| Compound | System | Functional | Remark | Result |
|---|---|---|---|---|
| IrCl(CO)/Ir(111) adsorption system | - | RPBE//rev-vdW-DF2 | the same calculation in rev-vdW-DF2 missed its lab check | energy of formation from Ir(s), CH4(g), H2O(g), HCl(g) and H2(g) 1.60 eV |
| reaction Al(CH3)3* + CuCl* → Al(CH3)3Cl* + Cu* on Cu(111) | - | optB88-vdW//rev-vdW-DF2 | the same calculation in rev-vdW-DF2 missed its lab check; the path may rise further; a lower minimum lies just before the saddle; only an estimate, as no saddle converged; the top lies below the separated reactants or products | activation energy E_a (reference: reactants adsorbed separately) 0.09 eV |
| unsupported 8-cation-layer Hf0.5Zr0.5O2 (101) slab cleaved from the tetragonal P42/nmc phase | indexed on a 3.6 × 3.6 × 5.2 Å cell, Hf and Zr in alternate planes, in-plane lattice relaxed, with areas as cut, bare | r2SCAN+rVV10 | this method missed its lab check | bulk-referenced out-of-plane strain between cation planes 7 and 8 (labeled from the higher-vacuum-level side) 0.7 % |
| I⁻ + SeH⁺ ion-pair channel of gas-phase SeHI under electron impact | - | CCSD(T)//ωB97X-D3(BJ) | not checked against measurements | thermochemical reaction threshold ΔE(0 K) 8.47 eV |
| amorphous In-Zn oxide (In:Zn = 1:1) | O atom (neighbours In at 2.09 Å (which has 4 O), In at 2.12 Å (5 O), In at 2.19 Å (6 O), Zn at 2.30 Å (5 O); 2.5 Å from the defect) at interstitial H (charge -1; as H on metal; nearest metals In at 2.0 Å, In at 2.0 Å, Zn at 2.8 Å, In at 2.9 Å and In at 3.8 Å) | LAK on r2SCAN geometries | such values missed their lab check; a learned potential made the glass; usually not the lowest form at this charge | ¹⁷O quadrupolar coupling constant C_Q 3.11 MHz; quadrupolar asymmetry 0.22 |
| bare Ru(0001) | Si atom (bonded to 3 Ru of the surface) of intact adsorbed SiH3, coverage 0.99 per nm² | RPBE ΔSCF on r2SCAN+rVV10 geometries | not checked against measurements; at best metastable, as a reacted form is lower | Si 2p3/2 binding energy shift relative to Si bonded to 4 H in gas-phase SiH4, with the work function of the adsorbate-free surface added -3.06 eV |
| Al(acac)Cl2* → AlCl2* + acac* on the Al/Co-terminated CoAl(110) surface | acac: acetylacetonate | r2SCAN+rVV10//rev-vdW-DF2 | this method puts whole depositions too far uphill; the slab's lower magnetic state isn't used | Δ_rE for separately adsorbed species 0.66 eV |
| cubic zinc-blende Al0.83Sc0.17N with 2.08% of the cations substituted by Y | fully relaxed Al39Sc8YN48 supercell, one special quasi-random structure | HSE06 on r2SCAN+rVV10 geometries | not checked against measurements | valence-band-edge shift from the wurtzite phase, referenced to the anions 0.04 eV; conduction-band offset relative to the wurtzite phase, aligned at the anions -0.95 eV |